DFT results

amorphous In-Ga-Zn-O (In:Ga:Zn = 1:1:4), H atom (neighbours Zn at 1.86 Å (which has 4 O), In at 1.91 Å (5 O), Zn at 2.17 Å (4 O); nearest O at 2.52 and 2.57 Å) at interstitial H (charge -1; as H on metal; nearest metals Zn at 1.9 Å, In at 1.9 Å, Zn at 2.2 Å, Zn at 2.5 Å and Zn at 3.2 Å) by HSE06 on r2SCAN geometries (remark: such values missed their lab check, which had only other elements; a learned potential made the glass; usually not the lowest form at this charge; includes a lasting rearrangement of the glass) -> ²H NMR quadrupolar coupling parameter C_Q -0.031 MHz, asymmetry η$_Q$ of the quadrupole coupling tensor 0.75
amorphous In-Ga-Zn-O (In:Ga:Zn = 3:1:1), O atom (bonded to 2 In, 1 Ga and 1 Zn; 3.81 Å from the defect) at interstitial H (charge -1; as a hydroxyl; nearest metals Ga at 2.4 Å, In at 2.5 Å, In at 2.6 Å, Ga at 2.9 Å and In at 3.1 Å) by LAK on r2SCAN geometries (remark: such values missed their lab check; a learned potential made the glass; it may ionize in a larger cell; metals trap two of the electrons, and in HSE06 such forms are almost never as stable as charge +1; includes a lasting rearrangement of the glass) -> ¹⁷O quadrupolar coupling constant C_Q -2.03 MHz
hydroxylated β-Ga$_2$O$_3$(010) surface with 5.8 terminal and 5.8 bridging OH groups per nm², S atom (in SH; bonded to H, and to Ga of the surface; accepting an H bond from O) of the adsorbed product of the step OH* + H2S → SH* + H2O, coverage 0.73 × 10¹⁴ cm⁻² by PBEsol ΔSCF on r2SCAN+rVV10 geometries (remark: not checked against measurements; the product may have lower forms) -> S 2p3/2 BE shift from S with 2 bonded H neighbors in H$_2$S vapor -2.95 eV
interstitial nitrogen just below the Co/Si-terminated (100) surface of CoSi, 1.3 nitrogen atoms per nm², in the most stable of the sites lying up to 2.15 Å under the surface by rev-vdW-DF2 (remark: this method missed its lab check on pure metals) -> E$_{rel}$ with respect to N_ads 1.48 eV
the reaction SiH4* → SiH3* + H* on Ru(10-15) precovered with 5.9 Si per nm², 1.35 nm² cell by harmonic transition-state theory on r2SCAN+rVV10//rev-vdW-DF2 (remark: the same calculation in rev-vdW-DF2 missed its lab check on clean surfaces' barriers; no saddle was found on the path) -> lg(k$_{rev}$/s⁻¹) at 300 °C, site-normalised, unit coverages 2.6, log10 of the reactive uptake coefficient per gas-surface collision at T = 300 °C 0.0
CaF$_2$ (No. 225), F self-interstitial, spin-polarized, total moment 0 μB at charge state +1 and 1 μB at charge state 0 by HSE06 (remark: the spin is unsure; may be a broken-symmetry spin state; such energies were too low in their lab check) -> vertical PL energy, conduction band electron captured by the defect at q = +1 5.88 eV, vertical hole photoionization energy of the defect in charge state +1 3.56 eV
amorphous oxide of In and Zn in the atomic ratio 5:1, O atom (bonded to 4 In at 2.17 to 2.43 Å), no defects, quench #6 by r2SCAN with semicore states (remark: such values missed their lab check; a learned potential made the glass) -> ¹⁷O quadrupolar coupling constant C_Q 2.79 MHz
C on Si's site with added H near the interface of nitrided SiO2 on 4H-SiC(11-20), 0.9 Å on the 4H-SiC side of interface 1 by r2SCAN (remark: one site in one model; the passivant doesn't stay bonded at the defect; not checked against measurements) -> passivation energy E$_{pass}$ vs. H$_2$ molecules at E$_F$ = E$_v$ + E$_g$/2 of 4H-SiC (exothermic if negative) -0.90 eV
one Ta adatom at the A step of Zr(0001), the step with a square microfacet by RPBE (remark: the same calculation in r2SCAN+rVV10 missed its lab check on barriers; the adatom is metastable, as it's lower once it enters or rearranges the surface; it may sink or react before it hops; the slab's magnetism may be an artefact) -> barrier to adatom hopping along the ascending step edge, on the lower terrace side 0.552 eV
oxygen interstitial close to the SiO$_2$/Si$_3$N$_4$ interface, 3.0 Å into the amorphous SiO2 from interface 1, bonded to 2 Si at charge 0, bonded to 2 Si at charge -2, Fermi level at the VBM of amorphous Si3N4, against O2 molecules by r2SCAN (remark: one site in one model; not converged with the cell's size; not checked against measurements) -> formation energy of the -2 charge state 2.89 eV
shorted capacitor of polar (Pca21) Hf0.5Zr0.5O2 (001) on Ti-ended TiN(111) and under Mo(110), 8 cation planes thick, ordered alloy, rock-salt TiN and bcc Mo strained to fit the film, abrupt single-domain model, polarization counted from cubic fluorite by LDA on r2SCAN+rVV10 geometries (remark: not checked against measurements) -> difference in electron barrier height averaged over both contacts (upward minus downward polarisation) 0.33 eV, energy per unit area for upward polarization relative to downward -0.40 J/m²
a free-standing (101) film of 6 cation layers cut from tetragonal (P42/nmc) ZrO2, indexed on a 3.6 × 3.6 × 5.2 Å cell, bare, doped with 1 Ce for Zr per 45 Å² cell, dopants in the second cation layer by r2SCAN+rVV10 (remark: not checked against measurements) -> average effective coordination number of Ce 7.8, average length of the bonds formed by cerium 2.308 angstrom, average Bader charge of Ce 2.40 e, mean bond-vector change far from the dopant atoms 0.02 angstrom
4H-SiC (P63mc), Au on Si's site, 4H polytype, charge -1, spin 1, on the hexagonal site of Si, about Cs symmetry, nucleus: Au with 4 C at 2.13 to 2.14 Å, part of the defect and with the most spin by HSE06 (remark: the ground state is unsure) -> spin density integrated over the atom's Voronoi cell 0.451 electrons, net s-electron spin within the atom's projector augmented-wave sphere -0.011 electrons, l = 1 component of the spin population in the atom's PAW sphere 0.156 electrons, d-orbital spin population in the atom's PAW sphere 0.264 electrons
anatase TiO$_2$ (No. 141), Y on the Ti site, charge 0, spin 1/2, about C2v symmetry, nucleus: Ti with 6 O at 1.82 to 2.14 Å, 2.14 Å from the atom with the most spin, mean of 2 alike by DD-PBE0 on HSE06 geometries (remark: a lower, rearranged state exists) -> ⁴⁷Ti Fermi contact term a$_{iso}$ 2.55 MHz, ⁴⁷Ti anisotropic hyperfine coupling b (A∥ = a + 2b) -0.13 MHz, ⁴⁷Ti quadrupolar coupling constant 29.9 MHz, spin density integrated over the atom's Voronoi cell -0.019 electrons
reaction 5 Ti(CH3)Cl3(g) + 18 SiH3N(CH3)2(g) → Ti5Si3(s) + 18 CH3NCH2(g) + 15 SiH3Cl(g) + 11 H2(g) + 5 CH4(g) by ωB97M-V with measured sublimation enthalpies and rev-vdW-DF2's formation energy of the solid (remark: this method missed its lab check) -> ΔH_298K for the reaction 17.98 eV
clean (010) face of orthorhombic NiSi (Pnma, shortest axis b), Sn atom (bonded to 4 N, and to Si and Ni of the surface) of intact adsorbed Sn(NMe2)4, coverage 0.44 × 10¹⁴ cm⁻² by PBEsol ΔSCF on r2SCAN+rVV10 geometries (remark: not checked against measurements; the thin slab distorts; the surface is metastable, as it has a lower form; at best metastable, as a reacted form is lower) -> core-level Sn 3d5/2 binding-energy shift (relative to Sn bonded to 4 N in gaseous Sn(NMe2)4, after adding the adsorbate-free surface's work function) -1.52 eV